First-principles data

crystal & system & functional & remark & core-level In 3d5/2 binding-energy shift (relative to the substrate's own line) [eV] \\
\hline
adsorbate-free In2O3(111) in the bixbyite structure & surface In atom (bonded to 5 O, and to Cl of the adsorbate; 0.9 Å below the adsorbate-free surface's top heavy atom; one of 2 alike) beside reacted BCl3 (split into BCl2 (on O) and Cl (on In)), adsorbed at a surface density of 0.56 × 10¹⁴ per cm² & PBEsol ΔSCF on r2SCAN+rVV10 geometries & its lab check passed, but had no case like this; other products may be lower & 0.28 \\
clean InP(110) slab & surface In atom (bonded to 3 P, and to As of the adsorbate; 0.5 Å below the adsorbate-free surface's top heavy atom) beside intact adsorbed AsH3, adsorbed at a surface density of 0.68 × 10¹⁴ per cm² & PBEsol ΔSCF on r2SCAN+rVV10 geometries & its lab check passed, but had no case like this & 0.15 \\